First-principles data

## In2S3 (R-3c), (10-10) surface, 3.8 Å film
PBEsol results
ionization energy: 6.3 eV

## (100) orthorhombic BaGeO3 surface (P2_12_12_1), 6.8 Å film
HSE06 results
ionization energy: 6.4 eV